Simulation summary

A surface Ga atom (bonded to 3 O, and to N of the adsorbate; 1.9 Å below the adsorbate-free surface's top heavy atom) beside reacted ZrCp(NMe2)3 (split into C9H17N2Zr (on O and Zn) and C2H6N (on Ga)) on pristine surface of amorphous InGaZnO4 (coverage 0.86 per nm²) was studied in PBEsol ΔSCF on r2SCAN+rVV10 geometries (remark: its lab check passed, but had no case like this; one small patch, and a learned potential made the glass; its calibration, in a metal, may not carry over; other products may be lower), where its Ga 2p3/2 core-level binding energy (CLBE, from the surface's pre-adsorption vacuum level, aligned to one measured peak) equals 1122.57 eV.